Ca2Sn4BiSb3 (space group Pm), at 4 GPa
functional: BLYP
remark: doubtful
DOS within ~0.2 eV of E_F: 0.371 states/eV per atom

LaPtSbO6 (space group P312)
functional: DFT-LDA
calculated band gap: 2.34 eV

SrHfPb2O6 (space group F-43m, No. 216)
functional: HSE
optical absorption threshold at 10 per micron: 4.960 eV
reflectance at 589 nm: 13.53 %
RI at 589 nm: 2.163
Im(ñ) at 589 nm: 0.000
RI at 193 nm: 1.971
Im(ñ) at 193 nm: 1.253

Ti3Mo2Cu (space group P4/mmm, No. 123)
functional: PET-OMat-S (machine-learned potential)
mean atomic volume: 15.5 Å^3/atom

Sr3Cu2Zn2As4 (space group P-3m1, No. 164), -1.2% biaxial strain in the (0001) plane
functional: r²SCAN
total energy per atom referenced to zero strain: 3.307 meV atom⁻¹
average in-plane normal stress (+ tensile, − compressive): -1.925 GPa

C31H19N3 (space group Cc, No. 9), -1.5% biaxial strain in the (001) plane
functional: PET-OMAD-S+D3(BJ) (machine-learned potential)
total energy per atom referenced to zero strain: 0.098 meV atom⁻¹
average in-plane normal stress (+ tensile, − compressive): -0.159 GPa

CO2-III, at 6 GPa
functional: PBEsol+D3(BJ)
calculated band gap: 6.49 eV

Co5NiCu4 (space group P3m1, No. 156)
functional: HSEsol
DOS within ~0.2 eV of E_F: 0.325 states/eV per atom
spin polarization near the Fermi level: -31.61 %
largest local magnetic moment (spin contribution): 2.152 μB

BeCdSnO4 (space group I-4, No. 82)
functional: HSE
mean atomic volume: 13.5 Å^3/atom

InSb4Te7 (space group P-3m1, No. 164), +0.8% biaxial strain in the (0001) plane
functional: rev-vdW-DF2
mean atomic volume: 32.4 Å^3/atom

Co3Ni (space group P63/mmc, No. 194), at 8 GPa
functional: GGA-PBEsol
lattice parameter a: 4.855 Å
lattice parameter c: 3.928 Å
theoretical density: 9.756 g/cm³
average nearest-neighbor distance: 2.410 Å

ordered Ge1.5Si1.5C (space group Pm, No. 6)
functional: GGA-PBEsol
mean atomic volume: 16.1 Å^3/atom

CrFe (space group Pmma, No. 51)
functional: mBEEF
remark: doubtful
DOS within ~0.2 eV of E_F: 1.036 states/eV per atom
average band velocity magnitude at E_F: 3.014 10⁵ m/s
spin polarization near the Fermi level: 5.32 %
largest local magnetic moment (spin contribution): 2.298 μB

Ta3Co2 (space group I4/mmm)
functional: r2SCAN+rVV10
DOS within ~0.2 eV of E_F: 1.119 states/eV per atom

Cd2SnO3 (space group P-3m1, No. 164)
functional: MACE-MPA-0 (machine-learned potential)
B_0: 112 GPa

PbZrO3 (space group Amm2), +0.75% uniaxial strain along [001]
functional: CHGNet 0.3.0+D3(BJ) (machine-learned potential)
total energy per atom referenced to zero strain: 0.236 meV atom⁻¹
stress along the uniaxial loading direction (positive for tension): 0.650 GPa

AgAlS2 (space group R3m, No. 160)
functional: DFT-LDA
optical absorption threshold at 10 per micron: 2.610 eV
reflectance at 589 nm: 28.81 %
RI at 589 nm: 3.312
Im(ñ) at 589 nm: 0.122
RI at 193 nm: 2.449
Im(ñ) at 193 nm: 1.985
lab value: AgAlS2 (chalcopyrite, I-42d): refractive index 2.3

HfTa2Mn3 (space group P4/mmm, No. 123)
functional: r²SCAN
remark: doubtful: the cells may be in different spin or electronic states, so their differences needn't come from the stated change
DOS within ~0.4 eV of E_F: 0.683 states/eV per atom

Ba2OsP2 (space group I4/mmm)
functional: GGA-PBEsol
mean atomic volume: 29.2 Å^3/atom

Rb3NbO4 (space group I-42m, No. 121)
functional: vdW-DF-C09
calculated E_g^dir: 3.432 eV

LuAgO2 (space group P63/mmc, No. 194)
functional: HSE
mean atomic volume: 15.9 Å^3/atom

SnPt3Te8 (space group C2/m, No. 12)
functional: rev-vdW-DF2
calculated band gap: 0.00 eV

ordered Ba0.5Sr0.5O (space group P4/mmm, No. 123)
functional: r²SCAN
elastic modulus C33: 152.0 GPa
elastic modulus C44: 42.46 GPa
Poisson's ratio (Voigt–Reuss–Hill average): 0.267
polycrystalline P-wave velocity: 5.108 km s⁻¹
transverse acoustic velocity v_T in polycrystalline form: 2.878 km s⁻¹
Debye temperature from elastic constants: 355.0 K

ScTl3C3 (space group P63/mmc, No. 194)
functional: GGA-PBEsol
mean atomic volume: 16.6 Å^3/atom